DFT results

When an Al atom (bonded to 5 O at 1.80 to 1.90 Å; bonded to the added O; 2.7 Å into the amorphous Al2O3 from the interface) at interstitial O (charge -2; 2.8 Å into the amorphous Al2O3 from the interface) in a stack of amorphous Al2O3 on amorphous InGa3Zn2O8 is calculated with HSE06 (remark: one small model of the interface; includes a wider rearrangement of the stack), the ground-state IAO charge of Al is 1.29 e.
We ran HSE06 on an Al atom (bonded to 3 N at 1.90 to 1.99 Å and 1 Ga at 2.72 Å; 1.8 Å from the defect's centre; 3.7 Å into the Al0.25Ga0.75N from the interface at the Ga face (0001) of Al0.25Ga0.75N) at an N vacancy (charge -1; 4.0 Å into the Al0.25Ga0.75N from the interface at the Ga face (0001) of Al0.25Ga0.75N) in a stack of Al2O3 on Al0.25Ga0.75N(0001) (remark: one small model of the interface; the glass has partly ordered) and found that its ground-state IAO charge of Al is 0.84 e.
When an Al atom (bonded to 4 O at 1.73 to 1.86 Å; 4.3 Å from the defect's centre; 3.2 Å into the amorphous Al2O3 from the interface) at a Si dangling bond (backed by two Si and one O) (charge -1; 0.6 Å into the Si from the interface) in a stack of Al2O3 layer on the (001) surface of silicon is calculated with HSE06 (remark: one small model of the interface), the ground-state IAO charge of Al is 1.37 e.
We ran HSE06 on an Al atom (bonded to 4 O at 1.75 to 1.82 Å; 1.3 Å from the defect's centre; 0.1 Å into the amorphous InGaZnO4 from the interface) at an O vacancy with added 2 Cl (charge 0; 0.9 Å into the amorphous InGaZnO4 from the interface) in a stack of a-Al2O3/a-InGaZnO4 stack (remark: one small model of the interface; includes a wider rearrangement of the stack) and found that its ground-state IAO charge of Al is 1.23 e.
When an Al atom (bonded to 3 O at 1.71 to 1.86 Å and 1 S at 2.23 Å; bonded to the added S; 2.1 Å into the amorphous Al2O3 from the interface) at S on O's site (charge 0; 1.0 Å into the amorphous Al2O3 from the interface) in a stack of amorphous Al2O3 on monolayer MoS2 is calculated with HSE06 on HSE06+D3(BJ) geometries (remark: one small model of the interface), the ground-state IAO charge of Al is 1.20 e.